Crystal; Case; Functional; Remark; Unrelaxed removal energy of neutral H (all atoms fixed) [eV]
Si(111), with one OH on each top Si atom; recoil ejection of H from the surface, kick along the outward normal to the H atom, which has 1 H-O bond to the surface and lies 0.01 Å below the highest atom, 1.15 nm² cell at 0 K; DFT-r2SCAN; this method missed its lab check on differences between elements' cohesive energies; 4.52